First-principles data

At the DD-PBE0 level, F occupying the oxygen site in amorphous 4:1:1 In-Ga-Zn oxide (at an O site originally bonded to In at 2.05 Å, In at 2.18 Å, In at 2.26 Å, In at 2.46 Å) (remark: a learned potential made the glass; not checked against measurements; one site in one model) shows a transition level below conduction band (+1/-1) of -0.87 eV.
At the HSE06 level, Cr replacing Si (Cr_{Si}) in zinc blende Si₀.₅Ge₀.₅ (an ordered alloy, net spin 2 μB at charge 0 and 3 μB at charge -1) (remark: may be a broken-symmetry spin state) shows a mass-weighted displacement ΔQ between the charge states (0/-1) of 2.91 amu^½ Å and a largest displacement of an atom between the charge states (0/-1) of 0.17 Å.
According to transition-state theory with Eckart tunneling on ωB97M-V//ωB97X-D3(BJ), the gas-phase silylation WH2Cp2 + SiH4 → WH2(SiH3)Cp + CpH (remark: not checked against measurements; in ωB97M-V at 300 °C it's limited by the products' separation, so only an upper bound; a ground state's spin is unsure; needs a change of spin, so may be far slower; strong spin-orbit coupling is left out) has a log10 of the rate constant in cm³ molecule⁻¹ s⁻¹ (100 °C, singlet path, high-pressure limit) of -47.1, a log10 of the rate constant in cm³ molecule⁻¹ s⁻¹ (200 °C, singlet path, high-pressure limit) of -38.2, a log10 of the rate constant in cm³ molecule⁻¹ s⁻¹ (300 °C, singlet path, high-pressure limit) of -32.3 and a log10 of the rate constant in cm³ molecule⁻¹ s⁻¹ (400 °C, singlet path, high-pressure limit) of -28.4.
According to r2SCAN-D4//ωB97X-D3(BJ), electron-impact dissociative attachment of OAc gas forming CH₃CO and O⁻ (parent molecule: the neutral radical of the acetato ligand) (remark: not checked against measurements) has a thermochemical threshold energy at 0 K of 3.23 eV.
At the transition-state theory on HSE06-D3(BJ)//r2SCAN+rVV10 level, bis(cyclopentadienyl)dihydridomolybdenum adsorbed on a full inhibitor layer of (dimethylamino)trimethylsilane (bound by SiMe3(NMe2) + H* → SiC3H9* + C2H7N; 2.7 per nm²) on a-Al₂O₃ slab with 7.2 surface OH per nm² (1.11 nm² cell, gas at 10 Pa) (remark: not checked against measurements; one patch of a glass that a learned potential made; the slab has a lower form; with estimated vibrations) shows a log10 of the equilibrium fractional coverage by the intact molecule, ignoring reactions (250 °C) of -6.8.
According to transition-state theory on rev-vdW-DF2//r2SCAN+rVV10, the reaction SiCl4(g) → SiCl3* + Cl* (dissociative adsorption; the two halves go to the two atoms of one dimer) at whichever two nearby dimer atoms give the lowest path (bare Si and bare Si) on clean Si(001)-2x1 (2.36 nm² cell) (remark: r2SCAN+rVV10 missed its lab check on barriers) has a log10 of the rate of crossing the barrier in s⁻¹ (from the gas at 1 Torr, per free site, 400 °C) of 1.9, a log10 of the rate of crossing the barrier in s⁻¹ (from the gas at 1 Torr, per free site, 600 °C) of 1.9, a log10 of the rate of crossing the barrier in s⁻¹ (from the gas at 1 Torr, per free site, 800 °C) of 1.9, a log10 of the rate of crossing the barrier in s⁻¹ (from the gas at 1 Torr, per free site, 1000 °C) of 1.9, a log10 of the rate constant of crossing the barrier in s⁻¹ (from the adsorbed state, 400 °C) of 9.8 and a log10 of the rate constant of crossing the barrier in s⁻¹ (from the adsorbed state, 600 °C) of 10.3.
According to scalar-relativistic r2SCAN, an isolated system of one neutral hydrogen atom and one neutral molybdenum atom (lowest electronic state found, the interaction energy over the bare nuclei's repulsion) (remark: not checked against measurements) has a screening function (1.2 Å apart) of 0.00186, a screening function (1.3 Å apart) of -0.00123 and a screening function (1.4 Å apart) of -0.00349.
At the rev-vdW-DF2 level, Hf(N(CH₃)₂)4 on the Hf/N-terminated HfN(100) surface (remark: this method missed its lab check; the program warned about an electronic state) shows an adsorption energy (negative if bound) of -3.17 eV and a formation energy (against Hf(s), CH4(g), NH3(g) and H2(g)) of 2.55 eV.
At the HSE06 on r2SCAN geometries level, an O atom (bonded to 3 Zn; to 4 Zn without the defect; 2.08 Å from the defect) at an O vacancy (charge +2; the missing O was bonded to 1 In and 3 Zn; nearest metals Zn at 2.0 Å, Zn at 2.0 Å, Zn at 2.3 Å, In at 2.4 Å and In at 3.3 Å) in amorphous mixed oxide of indium, gallium and zinc in the atomic proportions 1:1:2 (remark: such values missed their lab check; a learned potential made the glass; includes a lasting rearrangement of the glass) shows a quadrupole coupling C_Q of ¹⁷O of 4.27 MHz.
At the PBE0-D3(BJ)//ωB97X-D3(BJ) level, Cl-atom loss on electron ionization of gaseous RhOCl₂ (products: RhOCl⁺ + Cl + 2 e⁻) (remark: not checked against measurements; a ground state's spin is unsure) shows a thermochemical threshold energy at 0 K of 12.79 eV.
At the LDA level, polar orthorhombic (Pca21) HfO₂ with La on 6.25% of the cation sites and compensating vacancies on 1.56% of the O sites ((001) film at -1% biaxial strain, one quasi-random Hf30La2O63 cell, single domain, axis 1 the long one and 3 along the polarization as counted from fluorite) (remark: not checked against measurements) shows a piezoelectric constant d33,f of a clamped film (along its normal) of -3.42 pm/V.
According to r2SCAN, the Be-Cl pair (Be_{Ga}–Cl_{O}) in monoclinic gallia (charge 0, at a 4-fold site of Ga and a 3-fold site of O, Cs symmetry) has a mean distance from Be to 3 O neighbours (for the defect's Be) of 1.604 Å and a net spin moment of 0 μB.